DFT results

Hg1 S2 Te1 Zn2(100) surface (Imm2), t_film = 8.0 Å; HSE06; calculated Eg: 2.4 eV
Au1 Pd1 V1(110) surface (I4mm), t_film = 13.6 Å; PBEsol (remark: doubtful); γ_surf: 1.9 J/m^2
dititanium carbide (I4_1/amd), Na substituting for Ti, substituted fraction x = 1/16; PBEsol; density of electronic states g(E) within roughly 0.4 eV on either side of the Fermi level: 0.632 states/eV per atom
L12 VPd3, Mg substituting for Pd, substituted fraction x = 1/24; r2SCAN; density of electronic states g(E) within roughly 0.4 eV on either side of the Fermi level: 0.772 states/eV per atom; spin polarization P close to the Fermi level: 61.13 %; largest local magnetic moment (spin contribution): 1.923 Bohr magnetons
Bi1 In4 La3 O12 (Pm); r2SCAN; CBM effective mass: 1.10 m0
Ba1 Ca3 N2 Sb2 Sr2 (Fmmm); CAM-B3LYP (remark: doubtful: it includes the strain energy of another functional's geometry); ΔE_mix vs. P4/mmm SrCa2NSb and P4/mmm SrBa2NSb: 28.34 meV per atom
Ag1 In1 Sn1(110) surface (F-43m), t_film = 9.3 Å; WC; density of electronic states g(E) within roughly 0.2 eV on either side of the Fermi level: 0.361 states/eV per atom
Fe1 La2 Ru1 Si4 (Amm2); MACE-MPA-0 (machine-learned potential); atomic volume: 19 Å^3/atom
Co1 Ni6 Rh1 Ru8 (Cm); PET-OMat-S (machine-learned potential); compression modulus: 241 GPa
C2 Si2 U3 (I4/mmm); r2SCAN; density of electronic states g(E) within roughly 0.4 eV on either side of the Fermi level: 1.210 states/eV per atom; spin polarization P close to the Fermi level: 62.02 %; largest local magnetic moment (spin contribution): 1.870 Bohr magnetons
AuBiO2, (001) film, about 12 Å thick (on the ordered crystal's own axes); HISS; EA: 3.0 eV
Ge4 Hf3 Ni2 (C2/m); HSE06; calculated Eg: 0.0 eV
P2 Sc1 Ti2 Zr1 (I4mm); r2SCAN; heat of formation: -1.3 eV/atom
RuNiAl12 (Amm2), neutral H interstitial, 28-atom cell; r2SCAN-L; density of electronic states g(E) within roughly 0.4 eV on either side of the Fermi level: 0.393 states/eV per atom
Ta4NbIr5 (P4/mmm); r2SCAN+SOC; density of electronic states g(E) within roughly 0.2 eV on either side of the Fermi level: 0.773 states/eV per atom
As1 C2 P1 Ti4(11-20) surface (P-6m2), t_film = 7.8 Å; HSE06 (remark: doubtful: it includes the strain energy of another functional's geometry); γ_surf: 2.2 J/m^2